formula & symmetry & system & experiment & functional & calculated lowest direct bandgap [eV] \\
\hline
zinc-blende InP & #216 & [110]–[001] shear strain: +2.4% & unstrained InP (F-43m): band gap 1.35 eV (300 K) & HSE03 & 1.227 \\